With HSE06 on r2SCAN geometries, we obtain for an O atom (bonded to 2 Ga and 1 Zn; 2.90 Å from the defect) at an O vacancy holding one H (charge -1; as H on metal; the missing O was bonded to 2 In and 1 Zn; nearest metals Zn at 1.4 Å, Ga at 1.5 Å, In at 2.4 Å, Zn at 2.9 Å and Zn at 3.5 Å) in amorphous InGaZnO4 cooled from the melt at 3 K/ps (remark: such values missed their lab check; a learned potential made the glass; metals trap two of the electrons, and in HSE06 such forms are almost never as stable as charge +1) a quadrupole coupling C_Q of ¹⁷O of 4.21 MHz.